First-principles data

Ca3Ni4Si4N3 (space group I4/mmm) / MACE-MPA-0 (machine-learned potential) / modulus of rigidity (Hill average): 44.10 GPa / E_VRH: 113.9 GPa / second-order elastic constant C11: 111.5 GPa / second-order elastic constant C12: 55.81 GPa / second-order elastic constant C13: 83.59 GPa / second-order elastic constant C33: 214.5 GPa
ordered BaRuAs0.25P0.75 (space group #107) / HSE / calculated E_gap: 0.00 eV
La2Pt3Zn2 (space group P21/m), neutral La interstitial, 28-atom cell, from the pure elements / BEEF-vdW (remark: doubtful: it includes the strain energy of another functional's geometry) / defect formation enthalpy ΔH_f: 4.12 eV
Chevrel-phase SrMo6Se8, point defect Ti_Mo, substituted fraction x = 1/12 / r²SCAN (remark: doubtful: the average over energy may be far from the value at the Fermi level itself, and can even change the other way) / DOS near E_F (about ±0.4 eV): 0.334 states/eV per atom
Pd2NiAu (space group P4/mmm), (110) surface, 3.9 Å film / PBEsol+SOC / magnetization M: 0.36 μB per atom
ordered Cd0.4Zn0.6S0.2Te0.8 (space group #8), point defect Vac_S[0], relative to the pure elements, supercell of 40 atoms / HSE (remark: doubtful: it includes the strain energy of another functional's geometry) / defect formation enthalpy ΔH_f: 2.48 eV
BaIn2S2Se2 (space group #66), point defect N_S, substituted fraction x = 1/8 / r2SCAN+D3(BJ)-ATM / ΔE_sub: 3.94 eV
Y2Pt6P (space group R-3m), (0001) surface, 17.0 Å film / r2SCAN+SOC / DOS near E_F (about ±0.2 eV): 0.311 states/eV per atom
intermetallic BaZnSn (space group #194) / GGA-PBEsol / DOS near E_F (about ±0.4 eV): 0.401 states/eV per atom
ordered In0.4Ga0.6P0.6Sb0.4 (space group #8), point defect Sb_Ga[0] (next to 4 P), relative to the pure elements, supercell of 30 atoms / mBEEF (remark: doubtful: it includes the strain energy of another functional's geometry) / defect formation enthalpy ΔH_f: 1.69 eV
Zr4Zn2ON (space group #38) / HSE / calculated E_gap: 0.00 eV
chromium nitride Cr3N2, thin (0001)-oriented layer, approx. thickness 7 Å, C instead of the outermost N / r²SCAN / workfunction: 6.04 eV
Al5InPAs5 (space group #146) / GGA-PBEsol / calculated E_gap: 1.50 eV
Zr2IrPtGaAl (space group #38) / r²SCAN / unit-cell edge length a: 6.164 Å / lattice parameter b: 4.400 Å / c-axis lattice parameter: 7.622 Å / D_calc: 10.71 g/cm^3 / avg. NN distance r_NN: 2.679 Å / average distance between Pt and its 11 nearest neighbours: 2.883 Å
CdGeN2 (space group I-42d) / HSE / calculated E_gap: 2.05 eV
Zr3S2Se4, point defect Bi_Se (site 1 of 2) in a sheet, substituted fraction x = 1/12 / DFT-LDA (remark: doubtful) / workfunction: 5.53 eV